Calculated properties

crystal	symmetry	case	functional	result
HgSnSe	Cmme	at 4.5 GPa	DFT-r2SCAN	largest Hg–ligand distance in the first coordination shell 3.379 angstrom; relative change in volume ΔV/V0 -10.99 %
ordered Zn0.5Hg0.5O	C2/c	(001) biaxial strain, ε = -3%	DFT-r2SCAN	largest Hg–ligand distance in the first coordination shell 2.008 angstrom
ordered Mg0.5Cd0.25Hg0.25Se	Pm	(100) biaxial strain, ε = +1.5%	DFT-r2SCAN	largest Hg–ligand distance in the first coordination shell 3.204 angstrom; strain perpendicular to the (100) plane -1.265 %
Cd2HgSe3	Cc	(001) biaxial strain, ε = +0.75%	DFT-r2SCAN	largest Hg–ligand distance in the first coordination shell 2.689 angstrom; strain perpendicular to the (001) plane -0.681 %
HgSbP	Cm	uniaxial [010] strain of +0.8%	r2SCAN+D3(BJ)	largest Hg–ligand distance in the first coordination shell 3.724 angstrom; avg. transverse strain εT -0.487 %
MgHg2Te3	Imm2	at 2 GPa	DFT-HSE06	largest Hg–ligand distance in the first coordination shell 2.806 angstrom; relative change in volume ΔV/V0 -4.489 %
Cd2MgHg2ZnS6	Cm	(001) biaxial strain, ε = -1%	DFT-r2SCAN	largest Hg–ligand distance in the first coordination shell 2.577 angstrom; strain perpendicular to the (001) plane 1.166 %
ordered Hg0.25Cd0.75O	Pmmm	uniaxial [010] strain of +1.5%	DFT-r2SCAN	largest Hg–ligand distance in the first coordination shell 2.420 angstrom; avg. transverse strain εT -0.546 %